Calculated properties

At the optB88-vdW//rev-vdW-DF2 level, the reaction Ti(CH3NCH2)(N(CH3)2)3* → Ti(N(CH3)2)3* + CH3NCH2* on Si-terminated C54-TiSi2(111) (remark: this method puts whole depositions too far uphill) shows a ΔrE for separately adsorbed species of -0.44 eV. According to rev-vdW-DF2//r²SCAN+rVV10, the etch step *PtCl2 + *Cl → PtCl3(g) (the Pt is an adatom, and takes Cl from the terrace) on Pt(111) + 0.9 Cl nm⁻² (terrace) (surface area of 1.07 nm² per cell) (remark: not checked against measurements; its electronic state is in doubt; the open-shell product is less sure) has an energy of reaction with the products at infinite separation of 3.76 eV and an energy to desorb the gaseous product of 3.78 eV. At the ωB97M-V//r²SCAN+rVV10 with a CCSD(T) cluster correction level, the reaction CH3* + H* → CH2* + H2(g) (elimination from an adsorbed fragment; the group's H leaves with the other site's H, and its C atom bonds to that site) at an atom of a step's edge and a top atom bonded to it (C-CH3 and Si-H) on stepped 4H-SiC(0001) surface with bilayer steps, H-terminated except at the reaction site (A = 2.62 nm² per surface cell) (remark: not checked against measurements) shows an E_rxn to fully separated products of 2.47 eV, a ΔE(ads. products), pre-desorption reaction energy of 2.42 eV and a desorption energy of the volatile product of 0.05 eV. At the optB88-vdW//r²SCAN+rVV10 level, the reaction [C5H7O2]* + Ru(dmbd)(CO)3 → [C5H7O2]Ru(dmbd)(CO)2* + CO (Ru(dmbd)(CO)3 = tricarbonyl(2,3-dimethylbutadiene)ruthenium) at a full inhibitor layer of acetylacetone (enol) (bound by Hacac → C5H7O2* + ½ H2; 2.5 per nm²), less one molecule per cell, on clean (0001) facet of Ru (A = 1.57 nm² per cell) (remark: not checked against measurements; a spectator ligand has slipped on or left its metal; other bonds change too) shows a ΔE_rxn (separated reactants → adsorbed products) of -1.33 eV. According to RPBE//rev-vdW-DF2, the reaction Sc(CH₃)Cl₂* + H* → ScCl₂* + CH₄* on the Al/Sc-terminated Al₃Sc(111) surface (remark: this method puts whole depositions too far uphill) has a ΔrE for separately adsorbed species of -0.25 eV. According to optB88-vdW//r²SCAN+rVV10, the reaction O-H* + Ru(chd)(CO)3 → O-Ru(CO)3(chd·H)* (Ru(chd)(CO)3 = tricarbonyl(1,3-cyclohexadiene)ruthenium) on amorphous SiO₂ film surface with an areal OH density of 4.1/nm² (A = 1.45 nm² per cell) (remark: not checked against measurements; one patch of a glass that a learned potential made; the slab has a lower form) has a ΔE_rxn (separated reactants → adsorbed products) of -0.90 eV. At the rev-vdW-DF2 level, the reaction Ta(N(CH3)2)(NH3)* → Ta(N(CH3)2)(NH2)* + H* on N-terminated ε-TaN(10-11) (remark: this method puts whole depositions too far uphill) shows a ΔrE for separately adsorbed species of -1.51 eV. According to RPBE//rev-vdW-DF2, the surface reaction WO₂Cl_ads → WOCl_ads + O_ads on single-crystal W(110) (remark: this method puts whole depositions too far uphill) has a ΔrE for separately adsorbed species of -0.78 eV. At the rev-vdW-DF2 level, the elementary step CH₃CH(CH₃)CH₃* + * → CH₃CH(CH₂)CH₃* + H* on Al₃Ta(110) with Al termination (remark: not checked against measurements) shows a ΔrE for separately adsorbed species of 0.60 eV. At the HSE06-D3(BJ)//r²SCAN+rVV10 level, the reaction O-H* + HfCp2Cl2 → O-Hf(C5H5)Cl2* + CpH (HfCp2Cl2 = dichlorobis(cyclopentadienyl)hafnium) on amorphous HfO₂ film surface with an areal OH density of 6.7/nm² (A = 1.19 nm² per cell) (remark: not checked against measurements; one patch of a glass that a learned potential made) shows a ΔE_rxn (separated reactants → adsorbed products) of -1.99 eV, an E(separated products) − E(separated reactants) of -1.52 eV and a ΔE_des (gaseous product) of 0.47 eV. At the RPBE//rev-vdW-DF2 level, SiF* + H* → HF* + Si* on Rh(111) (remark: not checked against measurements) shows a ΔrE for separately adsorbed species of 1.85 eV. According to RPBE//rev-vdW-DF2, the reaction SiCl3I* → SiCl3* + I* on Si-terminated TiSi(210) (axes b < c < a) (remark: not checked against measurements) has a ΔrE for separately adsorbed species of -1.09 eV.